Calculated properties

orthorhombic vanadium tantalum oxide VTaO4 (No. 65), at 15 GPa by PET-OMat-S (machine-learned potential) => volume per atom 10.8 Å³/atom